Calculated properties

Mo3Si in Pm-3n, interstitial N, under 1 bar each of NH3 and H2, if no compound forms; PBEsol on rescaled r2SCAN geometries (remark: not checked against measurements); log₁₀ solubility of N (N/host atomic ratio) at 100 °C -39.4; log₁₀ solubility of N (N/host atomic ratio) at 400 °C -21.0; log₁₀ solubility of N (N/host atomic ratio) at 800 °C -12.2
reaction Al(EtCp)(CH3)2* → Al(CH3)2* + (EtCp)* on Al-terminated RuAl(100); RPBE//rev-vdW-DF2 (remark: an adsorbate's ring lies on the surface, and has nearly left its metal); intrinsic activation energy of the surface step, from the adsorbed reactant 0.46 eV
wurtzite gallium mononitride in P63mc, Be_Ga-V_Ga complex, net spin moment: 2 μB for charge 0, 3 μB for charge -1; DD-r2SCAN (remark: the same atoms are lower as another defect; may be a broken-symmetry spin state; the spin is unsure); configuration coordinate displacement ΔQ for the 0/-1 transition 1.89 amu^½ Å; maximum atomic displacement between charge states 0 and -1 0.18 Å
monoclinic ZrO2 in P21/c, Ru on Zr's site, charge 0, spin 1, about C1 symmetry, nucleus: O with 1 Ru at 2.06 Å and 3 Zr at 2.18 to 2.31 Å, 2.06 Å from the atom with the most spin; r2SCAN on HSE06 geometries (remark: in a test radical the isotropic part was over 25% off the all-electron value); a_iso(¹⁷O) -8.86 MHz; uniaxial hyperfine constant b of the oxygen-17 nucleus (A∥ = a + 2b) 3.52 MHz
amorphous mixed oxide of indium, gallium and zinc in the atomic proportions 1:1:2, O atom (bonded to 2 In and 2 Zn at 1.90 to 2.34 Å), undefected host, quenched structure no. 7; LAK on r2SCAN geometries (remark: such values missed their lab check; a learned potential made the glass); ¹⁷O quadrupole coupling C_Q (eQV_zz/h) 2.20 MHz
amorphous InGaZnO4 with a surface OH density of 6.9 nm⁻², band of the bend of OH bonded to Ga and In (the lower in wavenumber of 2 such; one mode per cell) at the reacting site before the step O-MoO2Cl* + H2O → O-MoO2(OH)* + HCl (earlier: MoO2Cl2 binds at O-H and loses Cl as HCl), cell area 1.2 nm²; rev-vdW-DF2 (remark: such values missed their lab check in r2SCAN+rVV10; one small patch, and a learned potential made the glass); harmonic vibrational wavenumber ν̃ 667 cm-1
S on Si's site near the interface of SiO2 on Si(001) (model 3), 3.7 Å from interface 1 on the Si side; r2SCAN meta-GGA (remark: one site in one model; one charge is only metastable; the same calculation in HSE06 missed its lab check); +2/+1 trap level above the silicon valence band edge -0.33 eV
reaction Pt(CH3)2(Cp)* → Pt(CH3)2* + (Cp)* on Pt(111); harmonic transition-state theory on RPBE//rev-vdW-DF2 (remark: an adsorbate's ring lies on the surface, and has nearly left its metal); log10 of the forward rate constant in s⁻¹ at 200 °C 10.3; log10 of the forward rate constant in s⁻¹ at 300 °C 10.9; log10 of the forward rate constant in s⁻¹ at 400 °C 11.3
ordered ZnSe0.25S0.75 in P-43m, Fe_Zn, ordered compound, μ_i set to the pure elements; rev-vdW-DF2 with HSE06 band edges (remark: not checked against measurements); formation energy with the Fermi level at midgap 1.51 eV; stable charge state q at midgap E_F 0.00 e
β-Si3N4(0001) (6.0 OH nm⁻², 6.0 NH nm⁻²) covered with 4.0 nm⁻² of adsorbed HCl, removal of one surface atom as NH3(g), 1.50 nm² surface cell; rev-vdW-DF2//r2SCAN+rVV10 (remark: not checked against measurements; a rebuilt layer, which a real surface needn't reach; an upper bound; the starting surface has a lower form); removal energy at the easiest site found, with any ligands taken from the surface 1.68 eV
zinc-blende ZnS(110), with one H2S for each top Zn, a third of them split into SH and H, C atom (in C6H7N; bonded to 2 C and N) of reacted aniline (bonded to the surface, from which H2S came loose), coverage 0.82 per nm²; HSE06 ΔSCF on r2SCAN+rVV10 geometries (remark: not checked against measurements; the surface is metastable, as it has a lower form; other products may be lower); C 1s XPS chemical shift with respect to aniline in the gas phase (C bonded to N and 2 C) -0.73 eV
silicon carbodiimide nitride in Aea2, Cr_C; r2SCAN with HSE06 band edges (remark: less sure for a partly filled d or f shell; the host's gap may be too narrow; this method missed its lab check); (−/2−) defect level above the top of the valence band 4.20 eV; (−/2−) defect level below the bottom of the conduction band 1.58 eV
gas-phase ion-pair formation e⁻ + BMe3(SMe2) → BMe2(SMe2)⁺ + CH3⁻ + e⁻; PBE0-D3(BJ)//ωB97X-D3(BJ) (remark: not checked against measurements); 0 K thermochemical threshold energy 8.65 eV
Si on Hf's site near the interface of Hf0.5Zr0.5O2/SiO2 on Si(001), 0.8 Å into the amorphous SiO2 from interface 2, the first interface of SiO2 with Hf0.5Zr0.5O2, at a site bonded to 5 O; HISS (remark: one site in one model; a metastable level in HSE06; the same calculation in HSE06 missed its lab check); -1/-2 trap level above the silicon valence band edge 1.09 eV
Mo-segregated Ir(111)/wz-AlN(000-1) coincidence interface, N-terminated, one solute atom per 0.77 nm², with AlN strained 1% and 1% to fit a 4:3 surface-cell match at 30° rotation; r2SCAN meta-GGA (remark: this method missed its lab check; an idealized interface, with no sites tried inside the AlN; the fracture surfaces are metastable; includes a transfer of charge that parted faces wouldn't have); Rice-Wang strengthening energy per solute atom (positive = strengthening, negative = embrittling), solute remaining on the AlN surface -0.15 eV; change in work of separation per unit area, solute on the AlN fracture surface -0.03 J/m^2
the gas-phase abstraction Sb(N(CH3)2)3 + CH3 → Sb(CH3NCH2)(N(CH3)2)2 + CH4; transition-state theory with Eckart tunneling on ωB97M-V//ωB97X-D3(BJ); log10 rate constant (cm3 molecule-1 s-1, 100 °C, high-P limit) -17.3; log10 rate constant (cm3 molecule-1 s-1, 200 °C, high-P limit) -16.4; log10 rate constant (cm3 molecule-1 s-1, 300 °C, high-P limit) -15.9; log10 rate constant (cm3 molecule-1 s-1, 400 °C, high-P limit) -15.4
a-Si2N2O (1.7 NH2 nm⁻², 3.4 OH nm⁻², 3.4 NH nm⁻²), etch step (*N)(*O)2Si(NH2) + HF(g) + H2O(g) → (*O)2SiF(NH2) + *NH + H2O(g) (HF breaking the Si-N back bond, with H2O as the proton's relay), Si site, starting coordination 2 O (1.63, 1.64 Å) + 2 N (1.71, 1.72 Å), rupture of the 1.72 Å bond, lateral cell area 1.18 nm²; rev-vdW-DF2//r2SCAN+rVV10 (remark: r2SCAN+rVV10 missed its lab check on barriers; a higher saddle may lie on the way; its edge-sharing tetrahedra may be unusually reactive; one patch of a glass that a learned potential made; one site of one small amorphous model; the surface is metastable, as it has a lower form); E_act (adsorbed reactants → TS) 1.34 eV; transition-state energy minus the sum of the isolated reactant energies -0.30 eV; ΔE‡_rev (from an intermediate) 0.99 eV
zircon-type hafnium(IV) silicate, Fe_Hf, charge -1, spin 5/2, about D2d symmetry, nucleus: O with 1 Si at 1.62 Å, 1 Fe at 2.07 Å and 1 Hf at 2.23 Å, 2.07 Å from the atom with the most spin, mean of 4 alike; r2SCAN on HSE06 geometries (remark: the sign means little, as η is near 1); ¹⁷O quadrupolar coupling constant C_Q 3.00 MHz
hydroxylated wurtzite ZnO(0001), with 5.6 bridging OH per nm², surface Zn atom (bonded to 3 O, and to F of the adsorbate; 1.4 Å below the adsorbate-free surface's top heavy atom) beside reacted ClF3 (split into ClF2 (on O and Zn) and F (on Zn)), coverage 0.92 per nm²; PBEsol ΔSCF on r2SCAN+rVV10 geometries (remark: its lab check passed, but had no case like this; the slab has an unscreened polarization field; the slab's own field lowers the top's lines by roughly 0.2 eV against the substrate's; its calibration, in a metal, may not carry over; other products may be lower); Zn 2p3/2 binding energy (referenced to the vacuum level of the adsorbate-free surface, calibrated to one measured line) 1024.39 eV
antiparallel bilayer of MgBr2 on SnSe2 with AbC CbA stacking, stacking written from the bottom layer up, anion sites capitalized, lattice mismatch fully accommodated by strain; optB86b-vdW (remark: not checked against measurements); potential step ΔV (upper minus lower vacuum) 68.5 mV
α-cristobalite SiO2(101) terminated by 4.9 non-geminal single silanol groups per nm², reaction O-GaMe2* + O3 → O-GaMe(OOOMe)* (oxidant's insertion; following O-H* + GaMe3 → O-GaMe2* + CH4; the grafted Ga is bonded to one O and one OH of the surface), 1.63 nm² surface cell; r2SCAN+rVV10; interatomic distance of the newly created Ga-O bond in the reaction product 1.85 Å; interatomic distance of the newly created C-O bond in the reaction product 1.42 Å
copper monoiodide in F-43m, stretched along [110], otherwise unconstrained; r2SCAN meta-GGA (remark: not checked against measurements; approximate; only a few wavevectors were tested); true stress at the onset of the first instability (soft phonon mode) 4.73 GPa; nominal tensile strain at the onset of instability 16.6 %
corundum (aluminum(III) oxide), Zn_Al-V_O complex, charge +2, spin 1/2, about C1 symmetry, nucleus: Al with 6 O at 1.84 to 2.00 Å, 1.87 Å from the atom with the most spin; DD-PBE0 on HSE06 geometries; ²⁷Al quadrupolar coupling constant 2.34 MHz; local spin population from Voronoi analysis -0.004 electrons
Ti substituting for Mo at the (103)[010] symmetric tilt grain boundary in C11b MoSi2, one solute atom per 0.99 nm²; r2SCAN meta-GGA (remark: not checked against measurements); Rice-Wang embrittlement energy per solute atom, signed negative for embrittlers and positive for cohesion enhancers, solute at its lowest-energy site on either fracture surface -0.53 eV; change in work of separation per area, solute in the most favourable surface site on either side of the fracture -0.09 J/m^2; solute segregation energy to the free surface of MoSi2, substitutional bulk reference, most favourable site on either fracture surface (negative favours segregation) -1.07 eV
thermal ALD of Cu on Cu(111) from Cu(P(CH3)3)Cp, then NH3, then H2, doses: 10 Pa for 2 s then 100 Pa for 10 s then 100 Pa for 10 s, with 5 s purges; a mean-field microkinetic model on rev-vdW-DF2 (worse than guessing on published processes) (remark: this model missed its lab check; the precursor already loosens a ligand as it lands; the model has no sink for the precursor's carbon, so any that stays limits growth; self-limited growth); net per-cycle Cu growth at 100 °C 0.47 atoms/nm²; net per-cycle Cu growth at 200 °C 3.2 atoms/nm²; net per-cycle Cu growth at 300 °C 3.2 atoms/nm²; net per-cycle Cu growth at 400 °C 4.4 atoms/nm²
bare (0001)-oriented cobalt surface, C atom (bonded to 3 H and C; 2.7 Å above the adsorbate-free surface's top heavy atom) of intact adsorbed AlEt3, at a coverage of 1.19/nm²; r2SCAN on r2SCAN+rVV10 geometries (remark: partly dissociated, with a bond stretched by over 18%; at best metastable, as a reacted form is lower); C Bader charge (ground state) -0.06 e; Bader charge of C with the core hole (hole charge included) -1.12 e; number of electrons gained by the adsorbate on core-hole formation from Bader analysis, which overestimates the charge transfer 0.55
N2H4(ad) → 2 NH2(ad) on Ir(211) (CH2CHCH2 precoverage: 1.8 nm⁻²), surface cell area 1.09 nm²; harmonic transition-state theory on RPBE//rev-vdW-DF2; log10 of the forward rate constant in s⁻¹ at 200 °C 11.9; log10 of the forward rate constant in s⁻¹ at 300 °C 12.2; log10 of the forward rate constant in s⁻¹ at 400 °C 12.4; log10 of the reverse rate coefficient in s⁻¹ per surface site at 300 °C, for unit coverages of the reacting species -11.3
niobium disilicide in P6222, Si-site vanadium, element-rich limits at μ_i = μ_i(pure element) or where a vacancy formation energy reaches zero, other compounds neglected; RPBE on r2SCAN geometries (remark: not checked against measurements); heat of solution of bulk vanadium at the Nb-rich limit 0.68 eV; heat of solution of bulk vanadium at the Si-rich limit 1.47 eV
interstitial oxygen near the Al2O3/Ge(001) heterointerface, 0.1 Å into the amorphous Al2O3 from interface 2, the lower (001) face of Ge against Al2O3, bonded to 1 Al + 2 Ge at charge 0, bonded to 2 Ge at charge -2; r2SCAN meta-GGA (remark: one site in one model; shallow levels aren't counted; the defect moves or rebonds away from this site); stable defect charge state q from VBM to CBM of Ge 0.00 e
Y/W co-substituted HfO2 (monoclinic, P21/c) with cation fractions of 12.5% and 6.25%, respectively, cell and ions relaxed to zero stress, single Hf26Y4W2O64 SQS cell; GGA-PBEsol (remark: not checked against measurements); average ion-clamped dielectric constant ε_∞ 5.06
bond-breaking step (CH3)3CNH2* → CH3C(CH2)(CH3)NH2* + H* on fluorine-precovered molybdenum (110), 10.7 F nm⁻², surface cell area 1.12 nm²; rev-vdW-DF2 (remark: the layer has a lower arrangement that the search missed; the layer rearranges into a higher form than its reference, and a lower one may exist); length of the breaking C-H bond in the transition state 1.54 Å; ν‡ (magnitude of the imaginary frequency, fixed slab) 1039 cm-1; net adsorbate charge at the transition state from Bader analysis -0.14 e; zero-point vibrational energy correction to the forward reaction barrier -0.18 eV
hafnium(IV) oxide in Pca21, C_O-Ta_Hf complex, charge 0, spin 1/2, on the O site with 3 Hf at a mean 2.10 Å, about C1 symmetry, nucleus: O with 2 Hf at 2.05 to 2.16 Å and 1 Ta at 2.11 Å, 2.69 Å from the atom with the most spin; HSE06 hybrid DFT (remark: this charge is never the stable one; the electron may be partly the host's own); oxygen-17 hyperfine interaction tensor eigenvalue closest to zero -3.03 MHz; intermediate-magnitude principal value of the ¹⁷O hyperfine tensor -3.28 MHz; ¹⁷O A-tensor eigenvalue of largest magnitude -22.3 MHz; A_iso^core(¹⁷O) 4.99 MHz